Computed values

CuAu₇Al₂ in I4/mmm, no. 139; r2SCAN; elastic tensor component C11: 158 GPa; elastic tensor component C12: 103 GPa; elastic tensor component C13: 126 GPa; elastic tensor component C33: 136 GPa; elastic tensor component C44: 43.2 GPa; elastic tensor component C66: 8.8 GPa
Mg₂Pd₅Bi in Pbam, no. 55; r2SCAN; magnesium electric field gradient (V_zz): 0.59 ×10²¹ V/m²; quadrupole asymmetry parameter for magnesium: 0.90; size of the Mg NMR quadrupolar coupling C_Q: 2.83 MHz; highest ν_NQR(Mg): 0.760 MHz; bismuth electric field gradient (V_zz): 9.88 ×10²¹ V/m²; quadrupole asymmetry parameter for bismuth: 0.32
YAl₈ in I4/mmm, no. 139; r2SCAN; average Bader charge of Y: 1.29 e; average Bader charge of Al: -0.16 e
Mo₂IrB₂ in Immm, no. 71; r2SCAN; E_f: -0.4 eV/atom
BaYCo4P4 in P4/mmm; r2SCAN; average volume of barium atoms by Bader partitioning: 24.9 Å^3; average volume of yttrium atoms by Bader partitioning: 13.8 Å^3; average volume of cobalt atoms by Bader partitioning: 11.6 Å^3; average volume of phosphorus atoms by Bader partitioning: 18.4 Å^3
WPd₂Au in P4/mmm, no. 123; r2SCAN; dip position in the reflection spectrum: 520 nm; reflectivity at the bottom of the spectral dip: 51 %
La₂H₂TeSe in P-3m1, no. 164; r2SCAN; first-neighbor distance r(La–H): 2.42 Å; first-neighbor distance r(La–Se): 3.13 Å; first-neighbor distance r(H–Te): 3.27 Å
Pr5Ga3 in I4/mcm; r2SCAN; per-atom electron population of the occupied Pr(5d) states: 2.1; occupied Pr 5d band center relative to the Fermi level: -1.30 eV; per-atom electron population of the occupied Ga(4s) states: 1.2; occupied Ga 4s band center relative to the Fermi level: -5.79 eV; per-atom electron population of the occupied Ga(4p) states: 2.3; occupied Ga 4p band center relative to the Fermi level: -1.24 eV
ScInCrCl₆ in C2, no. 5; HSE06; maximum magnitude of the atomic-sphere moment μ(Cr): 3.45 Bohr magnetons
NaCe₄N₅ in C2/m, no. 12; r2SCAN; cell volume per atom: 16 Å^3/atom
YbAg₂ in I4/mmm, no. 139; r2SCAN; Drude plasma frequency: 3.79 eV; root-mean-square Fermi velocity: 3.46 ×10⁵ m/s; figure of merit ρ_0λ: 15.1 ×10⁻¹⁶ Ω m²; lowest free-carrier plasma energy: 3.78 eV; max. plasma freq.: 3.81 eV; ρ × λ (best axis): 13.3 ×10⁻¹⁶ Ω m²
Ba₂GaTeSe₅ in Cmc2₁, no. 36; r2SCAN+rVV10; Drude plasma frequency: 1.87 eV; root-mean-square Fermi velocity: 7.94 ×10⁵ m/s; figure of merit ρ_0λ: 113 ×10⁻¹⁶ Ω m²; lowest free-carrier plasma energy: 0.07 eV; max. plasma freq.: 3.23 eV; ρ × λ (best axis): 38.1 ×10⁻¹⁶ Ω m²